Within DFT-LDA, the (10-10) surface of AlVC2 (space group P63mc) (14.3 Å film) (remark: doubtful: it includes the strain energy of another functional's geometry) is found to have a specific surface energy of 2.16 J m⁻².
Fluorine on the oxygen site in magnesium oxide (space group I4/mmm) (-1.2% (001) epitaxial strain, dopant fraction 1/16) was studied in DFT (PBE) (remark: doubtful), where its net μ_spin per cell equals 0.338 Bohr magnetons and its maximum atom-resolved spin moment equals 0.006 Bohr magnetons.
Within r2SCAN meta-GGA, Ge₂BiSb₃Te₈ (space group Pm) is found to have a computed E_g of 0.23 eV.
ordered Hf₀.₂₅Zr₀.₅Ti₀.₂₅Te₂ (space group P2/m) was studied in r2SCAN+rVV10 (remark: doubtful: the average over energy may be far from the value at the Fermi level itself, and can even change the other way), where its near-Fermi-level density of states (DOS, window half-width ≈ 0.4 eV) equals 0.293 states/eV per atom.
The (100) surface of WMoN2 (space group Imm2) (5.7 Å film) was studied in DFT (PBE), where its average nearest-neighbor distance equals 2.093 Å, its film thickness measured between the outermost atomic centers equals 4.150 Å and its min. internuclear distance equals 2.057 Å.
Neutral gallium on the indium site (site 3 of 4) in ordered In₀.₈Ga₀.₂As (space group Cm) (30-atom supercell) was studied in DFT (PBE), where its average outward breathing displacement of the defect's nearest neighbours equals -0.133 Å and its largest host-atom relaxation distance equals 0.154 Å.
Within HSE06@PBE, the antifluorite potassium sulfide (111) surface (4.2-Å-thick slab) is found to have a valence band maximum below the vacuum level of 3.84 eV.
Mo substituting for W in WO3 (space group Im-3) (1 in 8) was studied in DFT (PBE), where its computed widest DOS gap near the Fermi level E_F equals 0.437 eV and its computed energy separation between the highest filled and lowest empty states equals 0.437 eV. Measurements on undoped WO3 (P21/c) find a band gap of 2.6 eV.
Within r2SCAN meta-GGA, a substitutional aluminum dopant in germanium (space group Ia-3) (1 in every 32 substituted) is found to have a near-Fermi-level density of states (DOS, window half-width ≈ 0.4 eV) of 0.135 states/eV per atom.
the ordered Hg₀.₅Zn₀.₅Se (11-20) surface (space group P3m1) (6.3-Å-thick slab) was studied in DFT-LDA, where its EA equals 4.63 eV.
A two-dimensional crystal of 3R-tantalum disulfide (2-layer stack) was studied in r2SCAN meta-GGA, where its near-Fermi-level density of states (DOS, window half-width ≈ 0.2 eV) equals 0.716 states/eV per atom.
Within PW91, chlorine on the selenium site in ordered MgSe₀.₂₅Te₀.₇₅ (space group P-4m2) (1 in every 4 substituted) (remark: doubtful) is found to have a net μ_spin per cell of 0.000 Bohr magnetons and a maximum atom-resolved spin moment of 0.000 Bohr magnetons.
Within r2SCAN meta-GGA, CrAlTi₃N₅ (space group Cm) is found to have a ΔH_f of -1.56 eV per atom.
Within DFT (PBE), the (100) surface of MnAs (space group Pnma) (8.1 Å film) is found to have a near-Fermi-level density of states (DOS, window half-width ≈ 0.2 eV) of 0.559 states/eV per atom, a spin polarization near E_F of -17.67 % and a maximum atom-resolved spin moment of 3.457 Bohr magnetons.
A neutral vacant aluminum site (site 1 of 2) in Al₂GaN₃ (space group Cmc2₁) (48-atom supercell) was studied in DFT (PBEsol), where its average outward breathing displacement of the defect's nearest neighbours equals 0.199 Å and its largest host-atom relaxation distance equals 0.205 Å.
Within PET-OMat-S (machine-learned potential), a neutral vacant sulfur site (site 4 of 5) in Zn₆S₅Se (space group P3m1) (36-atom cell, chemical potentials of the pure elements) is found to have a formation energy of 3.75 eV.